DFT results

Crystal	Symmetry	Functional	Formation energy [eV per atom]
RbHTe2O6F2	P1	r2SCAN+rVV10	-1.47
Pu4Ge3	I-43d	r²SCAN	-0.67
LiTlBaMgCrO4(AsO4)(PO4)	P-3	r²SCAN	-2.12
HgZn2	P-3m1	r²SCAN	0.14